Calculated properties

DFT (PBEsol) predicts that diffusion of the pair of substitutional Si and a vacancy on Ta sites along the (11-21) twin boundary in WC-type TaN (remark: not checked against measurements; not relaxed in its magnetic state) has a segregation energy from the same defect in bulk TaN (negative if bound) of -2.70 eV.